TaN (tantalum nitride) (Fm-3m), unsupported nanowire of diameter 0.74 nm with its axis along [100], made, 18 atoms/cell, cell formula Ta9N9
functional: r²SCAN
density of states at the Fermi level: 0.216 states/(eV atom)